First-principles data

According to r2SCAN meta-GGA, a (1 0 0)-oriented O8 Sc2 V3 surface (C2/m, no. 12) (14.9 Å thick film) has an electron affinity of 1.38 eV. At the mBEEF level, the (001) surface of AuO (C2/c) (5.1 Å film) shows an electron affinity of 6.17 eV. According to GGA-PBEsol, the (10-10) surface of hexagonal Na3P (P63/mmc) (4.3 Å film) has an electron affinity of 2.20 eV. At the GGA-PBEsol level, a (1 0 0)-oriented As1 Ga1 In2 P2 surface (I-4m2, no. 119) (4.1 Å thick film) shows an electron affinity of 3.93 eV. According to HSE06 hybrid DFT, a (0 1 0)-oriented Sb2 Se3 surface (P2_1/m, no. 11) (4.0 Å thick film) has an electron affinity of 3.42 eV. Experiment gives Sb2 Se3 (Pnma) an electron affinity of 4.15 eV. According to DFT-LDA, a (0 0 1)-oriented Ba1 Cd1 S2 surface (Pnma, no. 62) (20.7 Å thick film) has an electron affinity of 4.13 eV. At the r2SCAN meta-GGA level, a (1 0 0)-oriented stannite Cu2CdGeS4 surface (5.5 Å thick film) shows an electron affinity of 4.64 eV. At the GGA-PBEsol level, the (010) surface of ZnInGeAs3 (Cm) (8.2 Å film) shows an electron affinity of 4.45 eV. At the r2SCAN meta-GGA level, a 2D sheet of S5 Se1 Sn3 (remark: doubtful) shows an electron affinity of 5.11 eV. At the HSE06 hybrid DFT level, a (1 0 0)-oriented Sr1 Te2 surface (I4/mcm, no. 140) (13.8 Å thick film) shows an electron affinity of 3.48 eV. At the mBEEF level, a (0 1 0)-oriented Au1 Ba1 Sc1 Te3 surface (P2_1/m, no. 11) (13.0 Å thick film) shows an electron affinity of 3.64 eV. According to r2SCAN meta-GGA, a (10-10)-oriented Au1 O2 Rh1 surface (P6_3/mmc, no. 194) (5.3 Å thick film) has an electron affinity of 4.91 eV. At the HSE06 hybrid DFT level, a (11-20)-oriented Bi1 K1 Te2 surface (R-3m, no. 166) (4.5 Å thick film) shows an electron affinity of 2.62 eV. At the r2SCAN meta-GGA level, a (0 1 0)-oriented Hg1 Se2 Tl2 surface (Pbam, no. 55) (11.4 Å thick film) shows an electron affinity of 4.05 eV. At the r²SCAN+D3(BJ)-ATM level, a (1 1 0)-oriented Hf1 Mo1 O4 surface (I4_1/amd, no. 141) (5.3 Å thick film) shows an electron affinity of 2.99 eV. According to HSE06 hybrid DFT, a (11-20)-oriented Cu1 La1 Mg1 P2 surface (P3m1, no. 156) (8.2 Å thick film) has an electron affinity of 2.70 eV. At the GGA-PBEsol level, a (1 0 0)-oriented Ga5 N2 P3 surface (Imm2, no. 44) (3.6 Å thick film) shows an electron affinity of 3.69 eV. At the DFT-LDA level, a sheet of In2Ga4Te3Se3 (Cm) (1 layer) (remark: doubtful) shows an electron affinity of 4.17 eV. According to DFT-LDA, a (10-11)-oriented Ca1 O3 Ti1 surface (R-3, no. 148) (8.7 Å thick film) has an electron affinity of 1.58 eV. According to r2SCAN meta-GGA, a (0 1 0)-oriented Al2 As1 In2 Sb3 surface (P1, no. 1) (11.0 Å thick film) has an electron affinity of 4.09 eV. At the HISS level, the (11-20) surface of Mg2Cd3Se3Te2 (R3m) (8.8 Å film) shows an electron affinity of 3.65 eV. At the HSEsol level, the (010) surface of Ba3Mg2As4 (C2/m) (9.1 Å film) shows an electron affinity of 2.61 eV. According to HSE06 hybrid DFT, a (0 1 0)-oriented N2 S2 Se1 Y4 surface (C2/m, no. 12) (7.6 Å thick film) has an electron affinity of 2.46 eV. According to HSE12, a 2D sheet of Hf1 S8 Ti1 Zr2 has an electron affinity of 5.15 eV.